Calculated properties

- 4H-SiC (P63mc) at a substitutional Tl doping level of 7.6×10²⁰/cm³ (1.56% of C lattice sites), periodic array of neutral dopants, site beside 4 Si (hexagonal), at the undoped r2SCAN lattice, site symmetry 3m, no spin-orbit coupling: r2SCAN meta-GGA (remark: not checked against measurements; another form is close in energy, and other methods may prefer it) computed first moment of the lowest minority-spin in-gap impurity band above the VBM 1.30 eV, computed lower edge of the lowest minority-spin in-gap impurity band relative to the VBM 1.25 eV, computed minority-spin lowest impurity band in the gap, top above the valence band maximum 1.34 eV, electron filling of the lowest-energy minority-spin impurity band in the bandgap 100 %, Tl weight of the lowest minority-spin impurity band in the band gap 30 %, lowest minority-spin in-gap IB weight on Tl's neighbors 26 %
- 4H-SiC (P63mc) with Cd on 2.78% of the Si sites (1.3×10²¹ cm⁻³), periodic array of neutral dopants, site beside 4 C (hexagonal), at the undoped r2SCAN lattice, site symmetry 3m, no spin-orbit coupling: LAK on r2SCAN geometries (remark: not checked against measurements; another form is close in energy, and other methods may prefer it; the valence band edge is ill-defined) computed first moment of the lowest minority-spin in-gap impurity band above the VBM 0.24 eV, computed lower edge of the lowest minority-spin in-gap impurity band relative to the VBM -0.04 eV, computed minority-spin lowest impurity band in the gap, top above the valence band maximum 0.44 eV, electron filling of the lowest-energy minority-spin impurity band in the bandgap 97 %, Cd weight of the lowest minority-spin impurity band in the band gap 20 %, lowest minority-spin in-gap IB weight on Cd's neighbors 40 %
- P-4m2 phase of InAlP₂ with carbon substituted for 6.25% of its aluminum atoms (6.8×10²⁰ dopants per cm³), ordered alloy, periodic array of neutral dopants, at the undoped r2SCAN lattice, site symmetry m, no spin-orbit coupling: TASK on r2SCAN geometries (remark: not checked against measurements; another form is close in energy, and other methods may prefer it) computed first moment of the lowest minority-spin in-gap impurity band above the VBM 1.57 eV, computed lower edge of the lowest minority-spin in-gap impurity band relative to the VBM 1.46 eV, computed minority-spin lowest impurity band in the gap, top above the valence band maximum 1.64 eV, electron filling of the lowest-energy minority-spin impurity band in the bandgap 0.0 %, C weight of the lowest minority-spin impurity band in the band gap 35 %, lowest minority-spin in-gap IB weight on C's neighbors 20 %